Calculated properties

tetragonal Al₂BeSiN₄ [I-42m] by r2SCAN+rVV10 -> modulus of elasticity in shear 149 GPa, Young's modulus E 365 GPa
PdSbO4 [I41md] by DFT-r2SCAN -> modulus of elasticity in shear 66 GPa, Young's modulus E 178 GPa
rhombohedral SnAgSe₂ [R-3m] by r2SCAN+rVV10 -> modulus of elasticity in shear 30 GPa, Young's modulus E 78 GPa
rhombohedral ZrNa₂I₆ [R-3] by r2SCAN+rVV10 -> modulus of elasticity in shear 7 GPa, Young's modulus E 19 GPa